[DFT-r2SCAN] alpha-CaF2, arsenic interstitial (remark: this charge state isn't settled): minimum As–Ca interatomic distance in charge state -2 = 2.59 Å, minimum As–Ca interatomic distance in charge state -3 = 2.57 Å